Simulation summary

the MgO9Sr3Ta2(10-1) surface (P21/c) was studied in r²SCAN, where its surface energy equals 1.29 J/m2.

Within r²SCAN+D4, AgO7P2Rh (P21/c) is found to have a density of 4.99 g/cm³ and an energy above competing phases of -28 meV/atom.

HgS35W18 (P3m1) was studied in HSE06, where its computed band gap equals 0.38 eV.

Within r²SCAN, the OsTa2(112) surface (I4/mmm) is found to have a surface energy of 2.95 J/m2.

AlBiO6Te (P312) was studied in evGW0, where its computed band gap equals 4.78 eV.

TaAl2Ge (I4/mmm) was studied in r²SCAN, where its magnetic moment equals 0.00 μB/atom.

Ac2GaRbSe5 (I4/mcm) (elements: metals) was studied in HSE06, where its energy of the cheapest swap of two unlike atoms equals 0.66 eV.

N5Pa4Te3 (P4/nmm) was studied in r²SCAN, where its density equals 9.96 g/cm³, its energy above competing phases equals -9 meV/atom, its cohesive energy equals 6.42 eV/atom and its states at Fermi level equals 0.27 per eV per atom.

Within r²SCAN+U, NaYMgWO6 (P21) is found to have a density of 6.05 g/cm³ and an energy above competing phases of -15 meV/atom.

Within learned potential, on a structure that it relaxed and DFT didn't, the (001) surface of Sr4La12Ni16Sn29Sb3 (Cmm2) (slab: large) is found to have an adsorption energy of H by a learned potential, on a structure that it relaxed and DFT didn't of -0.07 eV, an adsorption energy of CO by a learned potential, on a structure that it relaxed and DFT didn't of -0.33 eV and an adsorption energy of H less that of CO by a learned potential, on a structure that it relaxed and DFT didn't of 0.27 eV.

the BBiHf3O16Si3(110) surface (P-4m2) was studied in r²SCAN+rVV10, where its surface energy equals 1.33 J/m2.

HI5Mo3O (C2/c) was studied in r²SCAN, where its density equals 5.01 g/cm³, its energy above competing phases equals 68 meV/atom and its cohesive energy equals 3.44 eV/atom.

Within r²SCAN, B6O12U (R-3) is found to have a volume of 16.8 Å³/atom.

Mo2NbTaTc2Ti (Cmmm) was studied in r²SCAN, where its density equals 10.64 g/cm³, its energy above competing phases equals -10 meV/atom, its cohesive energy equals 6.52 eV/atom and its states at Fermi level equals 0.35 per eV per atom.

Within r²SCAN, LuO6Sc3 (R3) is found to have a volume of 12.1 Å³/atom.

BaBe4N4Sr (P4/mmm) was studied in HSE06, where its computed band gap equals 1.91 eV.

Within HSE06, B6O12Po (R-3) is found to have a computed band gap of 3.51 eV.

Within OFR2, ε1-Cu3Ge is found to have a density of 8.97 g/cm³ and a states at Fermi level of 0.27 per eV per atom.

Ba5HfIn3O18Ta3 (P1) was studied in r²SCAN, where its bulk modulus equals 164 GPa.

GeO5Sr3 (P4/ncc) was studied in r²SCAN+rVV10, where its computed band gap equals 3.64 eV.

Within r²SCAN+rVV10, Cl7Ga3 (Pna21) is found to have a shear modulus of 6 GPa and a Young's modulus of 15 GPa.

Cu2Mo4O13 (P-1) was studied in r²SCAN, where its volume equals 14.3 Å³/atom.

Within HSE06, As2CaO6 (P63/mcm) is found to have a computed band gap of 5.65 eV.

Within HSE06, Bi4CaGd4O13 (C2/m) is found to have a computed least direct gap of 1.83 eV.

Within r²SCAN, Ta15SnGeC14 (P3m1) is found to have a density of 13.75 g/cm³, an energy above competing phases of 39 meV/atom, a cohesive energy of 8.13 eV/atom and a states at Fermi level of 0.34 per eV per atom.

Within r²SCAN, Fe4MnSi2Ti (P4/mmm) is found to have a largest atomic moment of 2.79 μB, a magnetisation of 0.00 T, a size of the spin polarisation at Fermi level of 0.00 % and a lead of parallel spins over the best other order of -11 meV per magnetic atom.

BeGa2O4 (R-3) was studied in r²SCAN, where its bulk modulus equals 160 GPa.

Within r²SCAN+U+rVV10, the (11-2) surface of MgV3O6 (P1) is found to have a surface energy of 1.15 J/m2.

C2CeN2Zr3 (P21/m) was studied in GGA-PBEsol, where its formation energy equals -1.34 eV/atom.

Within r²SCAN+rVV10, the PdRuSbTe3(010) surface (P21) is found to have a surface energy of 0.82 J/m2.

bct BFe3 was studied in r²SCAN, where its elongation of the equilibrium shape equals 1.05, its flatness of the equilibrium shape equals 1, its share of the equilibrium shape on its main form of face equals 24 %, its mean surface energy of the equilibrium shape equals 2.57 J/m², its formation energy of a 5 nm particle equals 0.051 eV per atom and its sphericity of the equilibrium shape equals 0.97.

AgPdF4 (C2/m) was studied in HSE06, where its computed band gap equals 1.53 eV.